Simulation summary

Compound  Space group  System  Method  Remark  Formation energy [eV]  experiment
WMo3S4Se4  P3m1  neutral molybdenum vacancy defect (Vac(Mo)) (site 3 of 3), 36-atom supercell, referenced to the pure elements  MACE-MPA-0+D3(BJ) (machine-learned potential)  -  4.21  -
LaZnPO  P4/nmm  neutral phosphorus vacancy defect (Vac(P)), -2.4% biaxial strain in the (001) plane of the ordered structure, 32-atom supercell, referenced to the pure elements  WC  doubtful: it includes the strain energy of another functional's geometry  2.84  -
AlIn3Ga2Te4S4  Pm  neutral tellurium vacancy defect (Vac(Te)) (next to 2 Al, 1 Ga and 1 In), 28-atom supercell, referenced to the pure elements  PBE  -  0.29  -
KSnP  P63mc  neutral P vacancy, 24-atom cell, from the pure elements  PET-OMat-S (machine-learned potential)  -  1.29  -
β-niobium subnitride  -  neutral nitrogen vacancy defect (Vac(N)) (site 2 of 2), 27-atom supercell, N-rich conditions  PBEsol  -  4.35  -
Pd  I4/mmm  neutral Pd vacancy, under +1% of biaxial strain in the (001) plane, 27-atom cell, from the pure elements  GFN1-xTB (tight binding)  doubtful: it relaxed to a cell whose proportions differ from the given one's by over 8%  0.88  Pd (fcc, Fm-3m): vacancy formation energy = 1.85 eV
Al2PAs  R3m  neutral aluminum-on-phosphorus antisite (Al(P)), biaxially strained by +1% in the (0001) plane ({111} in cubic notation), cell of 64 atoms, elemental reference states  SevenNet-0 (machine-learned potential)  -  2.72  -
MgSn2SSe2  P-3m1  neutral tin-on-sulfur antisite (Sn(S)), 24-atom supercell, referenced to the pure elements  optB88-vdW  doubtful: it includes the strain energy of another functional's geometry  2.87  -
WMoSe4  Pmmn  neutral tungsten vacancy defect (Vac(W)), 24-atom supercell, referenced to the pure elements  vdW-DF2  doubtful: it includes the strain energy of another functional's geometry  3.11  -
zinc antimonite (ZnSb2O4)  P42/mbc  neutral lithium in an interstitial position (Li(i)), 28-atom supercell, referenced to the pure elements  SevenNet-0 (machine-learned potential)  -  -0.88  -
wurtzite gallium(III) nitride  P63mc  neutral nitrogen vacancy defect (Vac(N)), 36-atom supercell, Ga-rich conditions  SevenNet-l3i5+D3(BJ) (machine-learned potential)  -  3.70  -
GeSi3O8  Cmmm  neutral oxygen vacancy defect (Vac(O)) (site 3 of 3), 48-atom supercell, referenced to the pure elements  SevenNet-0+D3(BJ) (machine-learned potential)  -  6.34  -